First-principles data

Q: What does transition-state theory on HSE06-D3(BJ)//r²SCAN+rVV10 give for the reaction Ru(CO)3(tmm·H)* + H2 → RuH(CO)3* + tmm·H2 on amorphous Al₂O₃ slab with a surface OH density of 7.2 nm⁻² bearing the O-Ru(CO)₃(tmm·H)* species from addition of Ru(tmm)(CO)₃ to O-H* (in-plane cell area 1.11 nm², pressure of the gas 10 Pa) (remark: not checked against measurements; one patch of a glass that a learned potential made; the precursor's own reaction is doubtful; the slab has a lower form)?
A: The decadic logarithm of the rate coefficient in s⁻¹ for reaction out of the adsorbed state at 250 °C is -1.4.

Task: estimate the transition-state theory on ωB97M-V//r²SCAN+rVV10 result for the reaction [C5H7O2]* + HfCp(OMe)3 → OMe* + [C5H7O2]Hf(C5H5)(OMe)2 (HfCp(OMe)3 = (cyclopentadienyl)trimethoxohafnium) at a full inhibitor layer of acetylacetone (enol) (bound by Hacac + NH2* → C5H7O2* + NH3; 3.4 per nm²), less one molecule per cell, on a-Si₃N₄ with 4.3 NH₂/nm² and 4.3 NH/nm² (in-plane cell area 1.16 nm², pressure of the gas 10 Pa) (remark: not checked against measurements; an unconfirmed saddle; its edge-sharing tetrahedra may be unusually reactive; one patch of a glass that a learned potential made; the slab has a lower form; with estimated vibrations).
Answer: decadic logarithm of the rate coefficient in s⁻¹ for reaction out of the adsorbed state at 250 °C -12.5

Task: estimate the transition-state theory on rev-vdW-DF2//r²SCAN+rVV10 result for the reaction O-H* + HfCl4 → O-HfCl3* + HCl at a full inhibitor layer of 1,2,4-triazole (bound by triazole + OH* → C2H2N3* + H2O; 3.4 per nm²) on amorphous SiO₂ with 4.1×10¹⁴ OH/cm² (in-plane cell area 1.45 nm², pressure of the gas 10 Pa) (remark: not checked against measurements; one patch of a glass that a learned potential made; the slab has a lower form; with estimated vibrations).
Answer: decadic logarithm of the rate coefficient in s⁻¹ for reaction out of the adsorbed state at 250 °C -9.9

Q: What does transition-state theory on rev-vdW-DF2//r²SCAN+rVV10 give for the reaction Ru(tmm)(CO)3 → Ru(tmm)(CO)2* + CO (Ru(tmm)(CO)3 = tricarbonyl(trimethylenemethane)ruthenium) at a full inhibitor layer of trimethoxy(propyl)silane (bound by Si(nPr)(OMe)3 + H* → SiC5H13O2* + CH4O; 2.5 per nm²) on amorphous HfO2 with 6.7 OH per nm² (1.19 nm² cell, gas at 10 Pa) (remark: not checked against measurements; from a constrained structure, not a true saddle; one patch of a glass that a learned potential made; with estimated vibrations)?
A: The decadic logarithm of the rate coefficient in s⁻¹ for reaction out of the adsorbed state at 250 °C is -36.8.

Task: estimate the transition-state theory on optB88-vdW//r²SCAN+rVV10 result for the reaction Hf(OtBu)4 → Hf(OtBu)3* + OtBu* (Hf(OtBu)4 = tetrakis(tert-butoxo)hafnium) at a full inhibitor layer of butanal (bound by butanal → C4H7O* + ½ H2; 3.8 per nm²) on bare Ru(0001) (1.57 nm² cell, gas at 10 Pa) (remark: not checked against measurements; the inhibitors move aside, over an unknown barrier; with estimated vibrations).
Answer: decadic logarithm of the rate coefficient in s⁻¹ for reaction out of the adsorbed state at 250 °C -18.7

Q: What does transition-state theory on optB88-vdW//r²SCAN+rVV10 give for the reaction Mo-[C3H7Si]* + MoO2Cl2 → Mo-MoOCl2(O[C3H7Si])* at a full inhibitor layer of trichloro(propyl)silane (bound by Si(nPr)Cl3 → SiC3H7* + 3 Cl*; 2.0 per nm²) on bare Mo(110) (1.54 nm² cell, gas at 10 Pa) (remark: not checked against measurements; from a constrained structure, not a true saddle; the top may be a constrained point on the way into the layer; with estimated vibrations)?
A: The decadic logarithm of the rate coefficient in s⁻¹ for reaction out of the adsorbed state at 400 °C is 10.7.

Q: What does transition-state theory on optB88-vdW//r²SCAN+rVV10 give for the reaction HfCp(NMe2)3 → Hf(C5H5)(NMe2)2* + NMe2* (HfCp(NMe2)3 = (cyclopentadienyl)tris(dimethylamido)hafnium) at a full inhibitor layer of benzenethiol (bound by PhSH → C6H5* + S* + ½ H2; 2.0 per nm²) on bare W(110) surface (in-plane cell area 1.48 nm², pressure of the gas 10 Pa) (remark: not checked against measurements; the inhibitors move aside, over an unknown barrier; with estimated vibrations)?
A: The decadic logarithm of the rate coefficient in s⁻¹ for reaction out of the adsorbed state at 250 °C is -15.3.

Task: estimate the transition-state theory on rev-vdW-DF2//r²SCAN+rVV10 result for the reaction Mo(MeCp)(CO)2(NO) → O* + C8H7MoNO2* (Mo(MeCp)(CO)2(NO) = dicarbonyl(methylcyclopentadienyl)(nitrosyl)molybdenum) at a full inhibitor layer of acetic acid (bound by AcOH → C2H3O2* + ½ H2; 5.6 per nm²) on bare TiN(100) (1.78 nm² cell, gas at 10 Pa) (remark: not checked against measurements; from a constrained structure, not a true saddle; its electronic state is in doubt; the top may be a constrained point on the way into the layer; with estimated vibrations).
Answer: decadic logarithm of the rate coefficient in s⁻¹ for reaction out of the adsorbed state at 250 °C -26.9